- Sr3ScFe2O9 (P-3m1, no. 164), La-for-Sr substitution (La(Sr)) (site 2 of 2), 1/9 substitution: HSE06 (remark: doubtful: it includes the strain energy of another functional's geometry) substitution energy -3.7 eV
- Rh2Ni2AsP (P4mm, no. 99), Sb-for-As substitution (Sb(As)), 1/4 substitution: HSE06 (remark: doubtful: it includes the strain energy of another functional's geometry) substitution energy 0.7 eV